First-principles data

At the LDA+SOC level, orthorhombic TaSi₂ in Cmcm, #63 (on the lattice of HfSi2) shows a mean density of states in a window of roughly ±0.2 eV centred on EF of 0.453 states/eV per atom.

According to r2SCAN, TaRh2 in Cmmm (+1.6% biaxial strain in the (001) plane, other dimensions held) has a mean density of states in a window of roughly ±0.2 eV centred on EF of 0.444 states/eV per atom, an E_strained − E_unstrained of 13.48 meV per atom and an average of the two in-plane principal stresses (tension taken as positive) of 8.778 GPa.

At the r2SCAN+rVV10 level, tetragonal NiAu in P4/nmm, #129 (at 8 GPa) shows a mean density of states in a window of roughly ±0.2 eV centred on EF of 0.701 states/eV per atom, an average Fermi velocity of 3.378 10⁵ m/s, a spin polarization near the Fermi level of -61.22 % and a largest atomic spin magnetic moment of 0.657 μB.

According to PBEsol, Fe5Sn in Cmmm (on the lattice of Fe5Ge) (remark: doubtful: it relaxed to a cell whose proportions differ from the given one's by over 8%) has a mean density of states in a window of roughly ±0.2 eV centred on EF of 0.845 states/eV per atom, a spin polarization near the Fermi level of 3.75 % and a largest atomic spin magnetic moment of 2.223 μB.

According to LDA, hexagonal Pd₂Ge has a mean density of states in a window of roughly ±0.2 eV centred on EF of 0.251 states/eV per atom.

At the optB86b-vdW level, orthorhombic Al₄NAs₃ in Amm2, #38 (+0.5% biaxial strain in the (001) plane) (remark: doubtful: the average over energy may be far from the value at the Fermi level itself, and can even change the other way) shows a mean density of states in a window of roughly ±0.2 eV centred on EF of 0.111 states/eV per atom.

At the PBEsol level, tetragonal Hf₃Co₂Cu in P4/mmm, #123 shows a mean density of states in a window of roughly ±0.2 eV centred on EF of 0.848 states/eV per atom, a G_VRH of 51.79 GPa, an isotropic Young's modulus in the Voigt–Reuss–Hill (VRH) scheme of 140.7 GPa, a C11 of 231.6 GPa, a C12 of 149.2 GPa and a C13 of 123.0 GPa.

At the r2SCAN level, monoclinic TiNb₂CN₂ in Cm, #8 shows a mean density of states in a window of roughly ±0.2 eV centred on EF of 0.589 states/eV per atom.

According to PBEsol+SOC, trigonal BaSi₂ in P3̄m1, #164 (-2.25% biaxial strain in the (11-20) plane) has a mean density of states in a window of roughly ±0.2 eV centred on EF of 0.359 states/eV per atom and an average Fermi velocity of 5.636 10⁵ m/s.

At the optB88-vdW level, orthorhombic Ru₇Cu in Cmm2, #35 shows a mean density of states in a window of roughly ±0.2 eV centred on EF of 0.979 states/eV per atom.

According to HSE06, cubic NiGaAs in F4̄3m, #216 has a mean density of states in a window of roughly ±0.2 eV centred on EF of 0.248 states/eV per atom and an average Fermi velocity of 8.196 10⁵ m/s.

According to revTPSS, Lu3As2S in P-3m1 (remark: doubtful: the cell may not be fully relaxed) has a mean density of states in a window of roughly ±0.2 eV centred on EF of 0.214 states/eV per atom.